CdI2-type VBr2 (P-3m1): calculated and measured properties

Cohesive energy. Measurements give 3.81 eV per atom (heats of formation). Calculations give 3.74 eV/atom with r2SCAN.

Density. Experiment gives 4.61 g/cm³ (X-ray density) and 4.58 g/cm³ (hexagonal). Calculations give 4.36 g/cm³ with r2SCAN and 4.29 g/cm³ with r2SCAN+U.

Formation energy. Experiment gives -87.3 kcal/mol, or -1.26 eV/atom (formation enthalpy, 298 K). Calculations give -1.299 eV/atom with r2SCAN and -1.213 eV/atom with r2SCAN+U.